[DFT (PBEsol)] HfTiGa2As2 (C2), (100) surface, 6.7 Å film: theoretical band gap = 0.00 eV
[mBJ] calcite-type InBO₃, neutral vacant indium site, calculated in a cell of 40 atoms: net spin moment of the cell = 3 μB, largest spin moment on one atom = 0.395 μB
[DFT (PBEsol)] (100)-oriented orthorhombic CaMnO₃ surface, slab thickness = 7.9 Å (remark: not the ground state): ionization energy = 5.47 eV
[HSE06@PBE] (101̄1)-oriented hexagonal GeO₂ surface, slab thickness = 10.5 Å: electron affinity = 6.32 eV
[DFT (PBEsol)] D022 TiAl3 (I4/mmm), neutral H interstitial, 36-atom cell, Al-rich: defect formation energy = 0.00 eV
[PBE0@PBE] rhombohedral YAlO₃ (yttrium aluminum oxide) (R3̄c, No. 167), (112̄0) surface plane, slab thickness = 10.6 Å: theoretical smallest direct gap = 6.412 eV
[DFT-LDA] Al5InSb6 (P31m), (10-10) surface, 19.6 Å film: ionization energy = 4.94 eV
[DFT (PBEsol)] cubic Mn₃AlC (manganese aluminum carbide) (Pm3̄m, No. 221), boron-for-carbon substitution, 25% B-doped: density of states within about 0.4 eV of the Fermi level = 0.876 states/eV per atom, spin polarisation near the Fermi level = -28.45 %, net spin moment of the cell = 16.58 μB, largest spin moment on one atom = 1.215 μB
[DFT (PBEsol)] CoNiSi4 (C2/m), (100) surface, 18.5 Å film: surface energy = 1.51 J/m2
[PBE+D3(BJ)] trigonal Nb₂S₃Se (P3m1, No. 156), bromine-for-selenium substitution, substituted fraction x = 1/4: lattice constant a = 3.329 Å, lattice constant c = 11.80 Å, mean distance from the doped site to its 3 nearest neighbours = 2.668 Å, change in volume per atom = 1.096 %
[rSCAN] rock-salt LiCl (Fm-3m), (110) surface, 12.6 Å film: ionization energy = 7.04 eV
[CHGNet 0.3.0 (machine-learned potential)] (110)-oriented rock-salt ScN surface (Fm3̄m, No. 225), slab thickness = 16.0 Å: surface energy = 1.51 J/m2
[HSE06@PBE] (010)-oriented monoclinic Ga₃As₂Sb surface (Cc, No. 9), slab thickness = 3.6 Å: theoretical band gap = 2.17 eV
[AM05] (010)-oriented beta-NaAlO₂ surface, slab thickness = 7.1 Å: electron affinity = 2.50 eV
[vdW-DF2] (111)-oriented AuCu3-type LaBi₃ surface, slab thickness = 11.6 Å: density of states within about 0.2 eV of the Fermi level = 0.749 states/eV per atom
[DFT (PBEsol)] triclinic GaAl₅As₄Sb₂ (P1, No. 1), neutral gallium-on-antimony antisite defect (next to 3 Al and 1 Ga), relative to the pure elements, supercell of 24 atoms (remark: doubtful): defect formation energy = 1.51 eV